Calculated properties

Task: estimate the HSE06 on r2SCAN geometries result for an O atom (bonded to 1 In and 2 Ga; 3.60 Å from the defect) at an O vacancy holding two H (charge 0; as two H on metals; the missing O was bonded to 1 In, 1 Ga and 1 Zn; nearest metals Zn at 2.1 Å, In at 2.1 Å, Zn at 2.7 Å, Ga at 3.0 Å and Ga at 3.1 Å) in a-InGaZnO<sub>4</sub> (cooling rate 3 K/ps) (remark: such values missed their lab check; a learned potential made the glass).
Answer: oxygen-17 quadrupolar coupling C_Q 5.79 MHz